Calculated properties

Crystal	Case	Method	Binding energy with respect to the top of the valence band [eV]
alpha-trisilicon tetranitride	Si(2p3/2) photoemission peak	DFT-HSE06	99.52